Simulation summary

DFT-r2SCAN gives Se$_{4}$Ta (P4/mcc) an average volume per atom of 23 Å^3/atom. PBEsol+DMFT predicts that the (100) surface plane of CoPt$_{2}$Zr (I4/mmm) (slab thickness = 7.8 Å) has a max. long-lived d moment (PM state) of 1.891 Bohr magnetons and a largest unscreened (instantaneous) d-shell local moment of 1.984 Bohr magnetons. DFT-r2SCAN predicts that NbTi (Pm$\bar{3}$m) has a DOS within ~0.2 eV of E$_{F}$ of 1.961 states/eV per atom and a mean Fermi velocity ⟨v$_{F}$⟩ of 3.914 10⁵ m/s. rMS-RPBEl predicts that the (110) surface plane of Au$_{2}$GaSb (I$\bar{4}$2d) (slab thickness = 9.6 Å) has a calculated band-gap energy of 0.0 eV.